DFT results

Hf2GeTiO8 (P-4m2) was studied in GGA-PBE, where its volumetric mass density equals 7.734 g/cm^3, its mean distance to the closest neighbouring atom equals 1.979 Å, its a-axis length equals 3.489 Å, its lattice constant c equals 10.68 Å and its average nearest-neighbor distance at the 4-coordinate Ge site equals 1.952 Å.
Hg5Zn3S7Se (P3m1) was studied in GGA-PBE, where its cell volume per atom equals 24.8 Å3/atom.
Within GGA-PBE, LuZnTlC2 (P-4m2) is found to have a calculated bandgap of 0.00 eV.
Within DFT-LDA, ordered InP0.5As0.5 (F-43m) (remark: doubtful: it includes the strain energy of another functional's geometry) is found to have a formation enthalpy of -0.21 eV per atom.